First-principles data

Q: What does HSE06 give for a Ti_i center in m-HfO2 (charge +1, spin 1/2, about Ci symmetry, nucleus: O with 1 Ti at 2.02 Å and 3 Hf at 2.15 to 2.17 Å, 2.02 Å from the atom with the most spin, mean of 2 alike)?
A: The ¹⁷O A_iso is 1.17 MHz, the ¹⁷O axial hyperfine parameter b with A∥ = a + 2b is -3.90 MHz, the CQ(¹⁷O) is 1.20 MHz, the EFG asymmetry (Vxx − Vyy)/Vzz is 0.65, the N↑ − N↓ in the atom's Voronoi cell is 0.035 electrons and the p contribution to the site's PAW-sphere spin magnetisation is 0.009 electrons.

Q: What does PBEsol on HSE06 geometries give for the H_i–B_Si center in low quartz (O2Si) (charge -1, spin 1/2, about C1 symmetry, nucleus: O with 1 B at 1.47 Å and 1 Si at 1.58 Å, 2.35 Å from the atom with the most spin) (remark: this charge is never the stable one)?
A: The ¹⁷O A_iso is -4.65 MHz, the ¹⁷O axial hyperfine parameter b with A∥ = a + 2b is -6.80 MHz, the CQ(¹⁷O) is -5.94 MHz and the N↑ − N↓ in the atom's Voronoi cell is 0.037 electrons.